DFT (PBEsol) run on TiRhCu2 (I4/mmm) (remark: without LO-TO splitting) finished: top optical phonon = 263 cm-1
DFT (r2SCAN) run on Al7As3P4 (R3m, rhombohedral) finished: energy of formation = -0.69 eV/atom
PBEsol on HSE06 bands+SOC run on B3 zinc oxide, +0.8% biaxial strain in the (110) plane finished: electron mobility at 300 K (mean over directions) = 410.0 cm²/(V s), electron mobility at 300 K (in the strained plane, on average) = 415.0 cm²/(V s), electron mobility at 300 K (normal to the strained plane) = 399.8 cm²/(V s); vs lab value: unstrained ZnO (zincite, P63mc): electron mobility = 200 cm²/(V s) (lattice mobility)
hybrid DFT (HSE06) run on CuH6IrK2 (P-3m1, trigonal), -0.5% biaxial strain in the (0001) plane (remark: without LO-TO splitting) finished: top optical phonon = 2009 cm-1
DFT (PBEsol) run on CGaTa2 (R-3m, rhombohedral) finished: phonon-limited resistivity at 300 K = 24.3 μΩ cm
hybrid DFT (HSE06) run on Pb4SSe2Te (R3m) finished: volume = 29.9 Å³/atom
hybrid DFT (HSE06) run on BaCaZn2Pb2 (P-3m1) finished: energy of formation = -0.48 eV/atom
DFT (r2SCAN) run on Ba2CuIr (R3m, rhombohedral), at 1 GPa finished: density of states within about 0.2 eV of the Fermi level = 0.448 states/eV per atom, mean Fermi velocity = 2.852 10⁵ m/s
DFT (r2SCAN) run on MgOSc3 (Pm-3m, cubic) finished: energy of formation = -1.35 eV/atom
DFT (PBEsol) run on Ni3PdZn4As4 (P-43m) finished: bulk modulus = 125 GPa
HISS run on SSb4Se4Te (P2/m, monoclinic), -0.5% biaxial strain in the (001) plane finished: computed band gap = 0.56 eV
DFT (r2SCAN) run on AlCuPt2 (I4/mmm, tetragonal) finished: lattice constant a = 4.001 Å, lattice constant c = 6.876 Å, density = 14.50 g/cm³, mean distance to the nearest neighbour = 2.638 Å